Crystal, Space group, System, Functional, Remark, Result
GaNi3Ca2, R-3m, -, r²SCAN, -, N(E) within ~0.2 eV of E_F 0.512 states/eV per atom; G_VRH 37.92 GPa; VRH Young's modulus 99.97 GPa; elastic tensor component C11 160.3 GPa; elastic tensor component C12 50.59 GPa; elastic tensor component C13 61.05 GPa
Ga2Nb5C3, R-3m, fixed V5Ga2C3 cell, SG4, -, N(E) within ~0.2 eV of E_F 0.210 states/eV per atom
In3B2SbAs4, Imm2, -3.6% uniaxial strain parallel to [100], r²SCAN, -, N(E) within ~0.2 eV of E_F 0.118 states/eV per atom; applied uniaxial stress (σ > 0 for tension) -2.657 GPa
ZrAl6, Fm-3m, -, r²SCAN, doubtful, N(E) within ~0.2 eV of E_F 0.452 states/eV per atom
MoPt3, R-3m, -, HSE, -, N(E) within ~0.2 eV of E_F 0.584 states/eV per atom; mean magnitude of the group velocity on the Fermi surface 7.034 10⁵ m/s; G_VRH 77.61 GPa; VRH Young's modulus 213.1 GPa; elastic tensor component C11 414.2 GPa; elastic tensor component C12 288.3 GPa
Sb3Se4, R-3m, -1.2% uniaxial strain parallel to [11-20], TASK, -, N(E) within ~0.2 eV of E_F 0.354 states/eV per atom
CuIrMnTi, P4_2/mmc, -, PBEsol+SOC, -, N(E) within ~0.2 eV of E_F 0.585 states/eV per atom; largest local magnetic moment (spin contribution) 2.959 μ_B; maximum absolute site-resolved orbital moment m_orb 0.044 μ_B
CaBi2S4, I422, on the lattice of CaIn2S4, r²SCAN, -, N(E) within ~0.2 eV of E_F 0.051 states/eV per atom
L12 Ni3Pt, Pm-3m, +3% uniaxial strain parallel to [110], optB86b-vdW, -, N(E) within ~0.2 eV of E_F 1.649 states/eV per atom; mean magnitude of the group velocity on the Fermi surface 2.475 10⁵ m/s; spin polarization around the Fermi energy -60.17 %; largest local magnetic moment (spin contribution) 0.688 μ_B
Al3Co3Ti2, P4mm, -, GGA-PBEsol, -, N(E) within ~0.2 eV of E_F 0.596 states/eV per atom
PdNb2S6, C2/m, "+2.4% biaxial strain in the (010) plane, other dimensions held", r2SCAN+D3(BJ), -, N(E) within ~0.2 eV of E_F 0.143 states/eV per atom; strain energy 8.367 meV/atom; average in-plane stress (σ_xx + σ_yy)/2 (tensile > 0) 2.735 GPa
A15 RhCr3, Pm-3n, "+1% biaxial strain in (001), no Poisson relaxation", r²SCAN, -, N(E) within ~0.2 eV of E_F 1.528 states/eV per atom; strain energy 4.925 meV/atom; average in-plane stress (σ_xx + σ_yy)/2 (tensile > 0) 6.209 GPa